Calculated properties

## Rh2Pt2Zn [C2/m]
r²SCAN results
optical reflectivity R at 450 nm: 69 %
optical reflectivity R at 550 nm: 72 %
optical reflectivity R at 633 nm: 73 %
optical reflectivity R at 650 nm: 73 %

## CdPtRh2O6 [Cmmm]
r²SCAN results
shear modulus μ: 73.6 GPa
elastic modulus: 198 GPa
transverse contraction ratio: 0.34
crystal density: 8.84 g cm⁻³
K: 208 GPa
universal anisotropic index: 0.76

## Zr3O3N2 [Cm]
r2SCAN shifted to the HSE06 gap results
refractive index extrapolated to infinite wavelength: 2.26
high-frequency relative permittivity: 5.09
real refractive index (589 nm): 2.33
zero-frequency electronic birefringence Δn(0): 0.166
589 nm birefringence: 0.206
Abbe's number: 22

## CaCuZnGe2 [I-4m2]
r²SCAN results
bare Drude plasma energy: 4.88 eV
minimum principal-axis bare plasma energy ħω_p,min: 4.21 eV
lowest-energy plasmon: 14.68 eV
solar absorptance at zero transmittance: 49 %
daylight transmission at 10 nm thickness: 31 %
width of the hyperbolic region: 0.20 eV

## LaMgPd4Zn2 [R-3m]
r²SCAN results
size of the Mg NMR quadrupolar coupling C_Q: 0.552 MHz
highest-frequency Mg NQR line: 0.166 MHz
V_zz(Zn): 3.77 ×10²¹ V/m²
EFG asymmetry parameter η at the Zn site: 0.00
size of the Zn NMR quadrupolar coupling C_Q: 11.1 MHz
highest-frequency Zn NQR line: 3.34 MHz

## Ca4RhAu [P4/mmm]
r²SCAN results
formation enthalpy: -0.45 eV per atom

## A-site-ordered perovskite LaCu3Cr4O12
r2SCAN+U results
net magnetization: 0.00 Bohr magnetons per atom

## CaPdGaSn [R3m]
r²SCAN results
orbital-resolved DOS at E_F for Ca 3d (eV⁻¹ per Ca atom): 0.30
orbital-resolved DOS at E_F for Pd 4d (eV⁻¹ per Pd atom): 0.16
orbital-resolved DOS at E_F for Ga 4s (eV⁻¹ per Ga atom): 0.062
orbital-resolved DOS at E_F for Ga 4p (eV⁻¹ per Ga atom): 0.32
orbital-resolved DOS at E_F for Sn 5s (eV⁻¹ per Sn atom): 0.030
orbital-resolved DOS at E_F for Sn 5p (eV⁻¹ per Sn atom): 0.47

## ZrSnSb [Fddd]
r²SCAN results
formation enthalpy: -0.43 eV per atom

## GaGe2Si [I-42d]
r²SCAN results
ε_2^inter(0.5 eV): 19
ε_2^inter(0.75 eV): 21
ε_2^inter(1 eV): 19
ε_2^inter(1.25 eV): 11
ε_2^inter(1.5 eV): 5.9
ε_2^inter(2 eV): 2.8

## Rb2HoBiS4 [P2/m]
r2SCAN+rVV10 results
a-axis hole effective mass: 0.33 m_e
b-axis hole effective mass: 2.1 m_e
hole effective mass perpendicular to the ab plane: 3.6 m_e

## Gd2W4O15 [P-1]
r2SCAN shifted to the HSE06 gap results
direct absorption onset at α = 1 μm⁻¹: 5.26 eV
calculated onset energy in excess of the band gap E_g: 0.09 eV
direct absorption onset at α = 10 μm⁻¹: 5.62 eV
direct-transition absorption coefficient α(589 nm): 0.00 per μm
ideal solar cell efficiency for a 0.5 μm thick absorber with direct absorption only: 0.0 %

## Ca4RhP [P4/mmm]
r²SCAN results
V_zz(Ca): -0.71 ×10²¹ V/m²
EFG asymmetry parameter η at the Ca site: 0.92
size of the Ca NMR quadrupolar coupling C_Q: 0.699 MHz
highest-frequency Ca NQR line: 0.136 MHz
V_zz(Rh): -0.61 ×10²¹ V/m²
EFG asymmetry parameter η at the Rh site: 0.00

## Ho2Ti3Si4 [P41212]
r²SCAN results
bulk modulus B: 121 GPa

## ZrTiO4 [P2_1/c]
r²SCAN results
mean Bader atomic volume of zirconium: 10.0 Å³
mean Bader atomic volume of titanium: 6.9 Å³
mean Bader atomic volume of oxygen: 13.1 Å³

## Li2PtH4 [I4/mmm]
r2SCAN shifted to the HSE06 gap results
direct absorption onset at α = 1 μm⁻¹: 3.30 eV
calculated onset energy in excess of the band gap E_g: 0.32 eV
direct absorption onset at α = 10 μm⁻¹: 3.67 eV
direct-transition absorption coefficient α(589 nm): 0.00 per μm
ideal solar cell efficiency for a 0.5 μm thick absorber with direct absorption only: 2.0 %

## Sc2Ni2Ge [Immm]
r²SCAN results
elastic constant C11: 231 GPa
elastic constant C12: 97.5 GPa
elastic constant C13: 92.2 GPa
elastic constant C22: 238 GPa
elastic constant C23: 74.3 GPa
elastic constant C33: 159 GPa

## MgIn2O4 [Imma]
r²SCAN results
shear modulus μ: 58.6 GPa
elastic modulus: 156 GPa
transverse contraction ratio: 0.33
crystal density: 6.02 g cm⁻³
K: 156 GPa
universal anisotropic index: 0.92

## Pd3Ga [Cmcm]
r²SCAN results
Pd–Ga nearest-neighbor distance: 2.53 Å

## Mg3Ag4Al [R-3m]
r²SCAN results
DOS at the Fermi level: 0.23 per eV per atom

## Ba2BiHfO6 [I4/m]
r²SCAN results
ρλ product along the least favorable axis: 32.5 ×10⁻¹⁶ Ω m²

## Sc9In3N2 [P-3m1]
r²SCAN results
bulk modulus B: 91 GPa

## TmNiGe3 [Cmmm]
r²SCAN results
mean Bader atomic volume of thulium: 15.6 Å³
mean Bader atomic volume of nickel: 13.9 Å³
mean Bader atomic volume of germanium: 19.2 Å³

## Rb2US3 [C2/m]
r2SCAN+rVV10 results
mean Bader atomic volume of rubidium: 27.8 Å³
mean Bader atomic volume of uranium: 20.4 Å³
mean Bader atomic volume of sulfur: 33.7 Å³